First-principles data

Within HSEsol, the (110) surface plane of Y2ZrAs3 (space group I4/mmm, tetragonal) (5.6 Å film) (remark: doubtful: it includes the strain energy of another functional's geometry) is found to have a surface energy σ of 0.79 J/m2. Within r2SCAN+D3(BJ), the (0001) surface plane of PdAg3 (space group P6_3/mmc, hexagonal) (11.6 Å film) is found to have a surface energy σ of 1.42 J/m2. The (100) surface plane of BeHgZn3Te5 (space group Imm2, orthorhombic) (8.5 Å film) was studied in MACE-MPA-0 (machine-learned potential), where its surface energy σ equals 0.18 J/m2. The (001) surface plane of Y3Ge2Si2 (space group C2/m, monoclinic) (13.4 Å film) was studied in HSE (remark: doubtful: it includes the strain energy of another functional's geometry), where its surface energy σ equals 1.02 J/m2. The (010) surface plane of Pb2HgO2Cl2 (space group C2/m, monoclinic) (5.8 Å film) was studied in r²SCAN, where its surface energy σ equals 0.38 J/m2. The (010) surface plane of Au3In4Sb2 (space group Immm, orthorhombic) (9.4 Å film) was studied in PET-OMAD-S (machine-learned potential), where its surface energy σ equals 0.52 J/m2. Within GGA-PBEsol, the (11-20) surface plane of Au2SbTe (space group R-3m, rhombohedral) (8.1 Å film) is found to have a surface energy σ of 0.63 J/m2. The (100) surface plane of Au2Zn3 (space group Fdd2, orthorhombic) (9.2 Å film) was studied in r²SCAN, where its surface energy σ equals 0.77 J/m2. The (110) surface plane of ScZrIrAg (space group F-43m, cubic) (9.3 Å film) was studied in GGA-PBEsol, where its surface energy σ equals 1.44 J/m2. Within DFT-LDA, the (11-20) surface of TiTaZnC (space group R3m) (9.2 Å film) (remark: doubtful: it includes the strain energy of another functional's geometry) is found to have a surface energy σ of 2.48 J/m2. The (001) surface plane of aluminum (space group P4_132, cubic) (5.2 Å film) was studied in GGA-PBEsol, where its surface energy σ equals 1.02 J/m2. As measured, Al (fcc, Fm-3m) has a mean surface energy of 1.085 J/m² (polycrystal). The (100) surface plane of stannite CuZn2InS4 (space group I-42m, tetragonal) (10.8 Å film) was studied in r²SCAN, where its surface energy σ equals 1.07 J/m2. The (100) surface of YMn2Ge2 (space group I4/mmm) (3.9 Å film) was studied in PET-OMat-S (machine-learned potential), where its surface energy σ equals 1.52 J/m2. The (10-11) surface plane of HfTa2Nb2 (space group R-3m, rhombohedral) (11.7 Å film) was studied in BEEF-vdW (remark: doubtful: it includes the strain energy of another functional's geometry), where its surface energy σ equals 2.57 J/m2. Within PET-OMat-S (machine-learned potential), the (101) surface of Hf2IrCo2 (space group P4/mbm) (9.1 Å film) is found to have a surface energy σ of 1.97 J/m2. Within HSE, the (101) surface plane of V5MoMn4 (space group P4/mmm, tetragonal) (8.5 Å film) (remark: doubtful: it includes the strain energy of another functional's geometry) is found to have a surface energy σ of 3.71 J/m2.